First-principles data

When the C2H4⁺ + Mo(CO)2 + 2e⁻ fragmentation channel of gas-phase Mo(C2H4)(CO)2 under electron impact is calculated with PBE0-D3(BJ)//ωB97X-D3(BJ) (remark: not checked against measurements; a ground state's spin is unsure), the thermochemical threshold energy at 0 K is 12.20 eV.
When a single Ru self-diffusion hop by the vacancy mechanism in cubic RuAl (ruthenium aluminide) [Pm-3m] (jump distance 2.98 Å, fractional displacement (1, 0, 0)) is calculated with GGA-PBEsol (remark: not checked against measurements), the energy barrier is 2.19 eV.
When one NH3 molecule in amorphous phase of SiO2 is calculated with r²SCAN on r²SCAN+rVV10 geometries (remark: not checked against measurements; a learned potential made the glass; in some cells a lower path may be missing), the barrier to permeation (highest point of the easiest path through the glass, relative to the free gas, median over 5 cells) is 0.38 eV and the barrier to diffusion (highest point of the easiest path through the glass, relative to the lowest site, median over 5 cells) is 0.80 eV.
When one H2 molecule in fluorosilicate glass (SiOF) with 7% F (modelled as Si36F8O68) is calculated with transition-state theory on PBE0-D3(BJ) on r²SCAN+rVV10 geometries (remark: not checked against measurements; the glass is a bond-switching model; uncertain by an order of magnitude or more; a real film may be far more permeable), the log10 of the permeability in mol/(m s Pa) (dilute gas, 25 °C, median over 5 cells) is -17.2, the log10 of the permeability in mol/(m s Pa) (dilute gas, 200 °C, median over 5 cells) is -15.5, the log10 of the permeability in mol/(m s Pa) (dilute gas, 400 °C, median over 5 cells) is -14.6 and the log10 of the permeability in mol/(m s Pa) (dilute gas, 900 °C, median over 5 cells) is -13.6.
We ran r²SCAN+rVV10 on the band of the rock of OH2 bonded to Zr (mixed with the wag of OH2 bonded to Zr; bend of OH bonded to two Zr; one mode per cell) on hydroxylated monoclinic ZrO2(-111) with terminal OH, bridging OH and H2O densities of 2.3, 2.3 and 2.3 nm⁻² respectively (supercell cross-section 1.3 nm²) (remark: such values missed their lab check in r2SCAN+rVV10) and found that its harmonic wavenumber is 705 cm-1 and its harmonic wavenumber with D in place of H is 523 cm-1.
When a freestanding 0.5 nm (111) film of orthorhombic TiSi2 (titanium disilicide) [Fddd] (shortest axis a, longest axis c, 8 atomic layers thick, silicon-terminated on both faces with each cut 0.28 Å above the next silicon layer, current flow in the [1-10] direction at 300 K, from projections onto atom-centered spheres) is calculated with r²SCAN (remark: partly reconstructed from the ideal cut), the share of the ballistic conductance (layer 1 from the top, Si) is 5.4 %, the share of the ballistic conductance (layer 2 from the top, Si) is 5.0 %, the share of the ballistic conductance (layer 3 from the top, Si) is 3.0 % and the share of the ballistic conductance (layer 4 from the top, Ti) is 36.6 %.
We ran r²SCAN+rVV10 on Ba2HfO4 (Ruddlesden-Popper) (space group I4/mmm, zero stress) (remark: not checked against measurements) and found that its mean bond length of Ba is 2.857 Å, its shortest bond of Ba is 2.631 Å, its effective coordination number of Ba is 8.7, its largest displacement of Ba from its ideal site is 0.07 Å, its mean bond length of Hf is 2.084 Å and its shortest bond of Hf is 2.076 Å.
We ran r²SCAN-D4/SMD//B3LYP-D4 on the aqueous cleavage of the Si-O bond of Si(CH3)-O at a corner of the cage Si4O6, whose other corners bear H (a cluster model of a low-k organosilicate) by H3PO4 (3 additional explicit water molecules, 1 M etchant, associative mechanism) (remark: this method missed its lab check) and found that its Gibbs energy of the reactant complex relative to the separated reactants (25 °C) is 27.4 kJ/mol, its Gibbs energy of the intermediate relative to the separated reactants (adduct, 25 °C) is 60.6 kJ/mol, its Gibbs energy of the second transition state relative to the separated reactants (Si-O breaks and 2 H transfers, 25 °C) is 62.4 kJ/mol and its Gibbs energy of the product complex relative to the separated reactants (25 °C) is -56.7 kJ/mol.
When a Si dangling bond (backed by two N and one O) near the interface of Si4O5N2 on Si(001) (1.9 Å into the amorphous Si4O5N2 from interface 1, total charge 0, reaction: Si-H + NH3 → Si-NH2 + H2) is calculated with HSE (remark: one path at one site in one model; an end point may not be fully relaxed; the path dips below its start; not checked against measurements), the energy of the initial state relative to the neutral passivated site alone and NH3 in the gas is 0.00 eV.
We ran a collision-limit estimate on ωB97M-V//PBE0-D3(BJ) with Lindemann falloff on the gas-phase reaction Sc(Me-amd)3 → Sc(Me-amd)2 + Me-amd (Me-amd: N,N'-dimethylacetamidinate) (remark: not checked against measurements) and found that its log10 of an upper bound on the rate constant in s⁻¹ (300 °C, in 100 Pa of N2) is -21.7.
When SiPh(OMe)3 adsorbed on bare Co(0001) (intact molecule, surface coverage 0.68 nm^-2) is calculated with r²SCAN+rVV10, the deformation energy of the surface is 0.33 eV, the deformation energy of the adsorbate is 1.07 eV, the interaction energy of the deformed adsorbate and surface is -4.26 eV and the nonlocal dispersion term of the adsorption energy is -1.19 eV.
When an In atom (bonded to 5 O at 2.06 to 2.25 Å) in low-density amorphous InGaZnO4 (5.53 g/cm³) (pristine, quenched model 7) is calculated with LAK on r²SCAN geometries (remark: such values missed their lab check, which had only other elements; a learned potential made the glass), the quadrupole coupling C_Q of ¹¹⁵In is 136 MHz.